First-principles data

substitutional N on an O site with added F near the amorphous SiO2/amorphous InGaZnO4 interface, 6.5 Å into the amorphous InGaZnO4 from interface 1 / DFT-HSE06 (remark: one site in one model; a metastable level; the glass itself may hold the carrier; includes a wider rearrangement of the stack; an unsure charge correction; its depth differs with its charge; this method missed its lab check) / ε(+2/+1) − E_VBM, a-InGaZnO4: 1.98 eV
substitutional N on an O site with added H near the amorphous Al2O3/amorphous InGaZnO4 interface, 0.2 Å into the amorphous InGaZnO4 from interface 1 / DFT-HSE06 (remark: one site in one model; a metastable level; the glass itself may hold the carrier; the passivant doesn't stay bonded at the defect; includes a wider rearrangement of the stack; its depth differs with its charge; this method missed its lab check) / ε(+5/+4) − E_VBM, a-InGaZnO4: 2.48 eV / ε(+4/+3) − E_VBM, a-InGaZnO4: 2.44 eV
C on O's site with added H near the interface of amorphous HfO2 on amorphous InGaZnO4, 1.0 Å into the amorphous InGaZnO4 from interface 2 / TASK (remark: one site in one model; one charge is only metastable; the glass itself may hold the carrier; the passivant doesn't stay bonded at the defect; includes a wider rearrangement of the stack; an unsure charge correction; the same calculation in HSE06 missed its lab check) / ε(+7/+6) − E_VBM, a-InGaZnO4: 2.56 eV / ε(+6/+5) − E_VBM, a-InGaZnO4: -0.15 eV